First-principles data

Formula	Space group	Theory	Result
Pb4Bi2S7	R-3m	r²SCAN+rVV10	effective hole mass parallel to the ab plane 0.55 mₑ; m_h* along c 22 mₑ
Ca2MgPtAl3Ge2	Amm2	r²SCAN	C_abs/V of a small sphere in water (400–700 nm) 12 μm²/μm³; C_abs/V of a small sphere in water (700–1350 nm) 3.8 μm²/μm³
PdAl3	Pnma	r²SCAN	ρλ product along the least favorable axis 17.9 ×10⁻¹⁶ Ω m²
Y2Ni3PdSi4	P-4m2	r²SCAN	reflectance at 450 nm 44 %; reflectance at 550 nm 46 %; reflectance at 633 nm 50 %; reflectance at 650 nm 51 %
Ba3Al2N4	Pnna	r²SCAN	Ba 5p electron count per atom (filled states) 5.9; normalized first moment of the occupied Ba 5p projected density of states about the VBM -12.50 eV; Al 3p electron count per atom (filled states) 1.0; normalized first moment of the occupied Al 3p projected density of states about the VBM -2.69 eV; N 2p electron count per atom (filled states) 4.6; normalized first moment of the occupied N 2p projected density of states about the VBM -1.71 eV
CsCaZnF6	C2/m	HSE	largest sphere-integrated Zn moment magnitude 0.30 μB; largest sphere-integrated F moment magnitude 0.22 μB
C9H3FMn2O6	C2/c	r²SCAN+rVV10	O 2p electron count per atom (filled states) 4.7; normalized first moment of the occupied O 2p projected density of states about the VBM -4.94 eV; F 2p electron count per atom (filled states) 5.7; normalized first moment of the occupied F 2p projected density of states about the VBM -5.71 eV
LiTl2PdF6	I4/mmm	r²SCAN	effective hole mass parallel to the ab plane 22 mₑ; m_h* along c 17 mₑ
FrCmPo2	R-3m	r²SCAN+rVV10 shifted to the HSE06 gap	computed offset of the absorption onset above the band gap 0.16 eV; photon energy at which the direct absorption coefficient reaches 10 μm⁻¹ 2.45 eV; direct optical absorption coefficient α at λ = 589 nm 4.7 per μm; limiting efficiency of a 0.5-micrometre-thick solar cell based on the direct absorption spectrum 23.1 %
K2UTe3O12	R-3m	r²SCAN	K 3p electron count per atom (filled states) 6.0; K 3p-band center vs. E_F (occupied states) -14.58 eV; U 6d electron count per atom (filled states) 1.5; U 6d-band center vs. E_F (occupied states) -5.46 eV; U 5f electron count per atom (filled states) 2.6; U 5f-band center vs. E_F (occupied states) -2.42 eV
La2PtGa2	C2/m	r²SCAN	colour parameter L* 75; redness (a*) 1; CIE 1976 b* coordinate 7; C* 7
La4SnPS2	P2/m	r²SCAN+rVV10	ρλ product along the least favorable axis 30.4 ×10⁻¹⁶ Ω m²
Cs8Ni3O8	C2/m	r²SCAN+U+rVV10	closest Ni–O contact distance 1.69 angstrom; closest Cs–O contact distance 2.89 angstrom
YIrAl5	P4/mmm	r²SCAN	Y 4d electron count per atom (filled states) 2.6; Y 4d-band center vs. E_F (occupied states) -2.67 eV; Ir 5d electron count per atom (filled states) 8.2; Ir 5d-band center vs. E_F (occupied states) -3.79 eV; Al 3p electron count per atom (filled states) 2.0; Al 3p-band center vs. E_F (occupied states) -3.61 eV
Ti2VS4	C2/m	r²SCAN	closest Ti–S contact distance 2.41 angstrom; closest V–S contact distance 2.44 angstrom
Ca8Ag2Au	C2/m	r²SCAN	silver electric field gradient (V_zz) 4.33 ×10²¹ V/m²; quadrupole asymmetry parameter for silver 0.35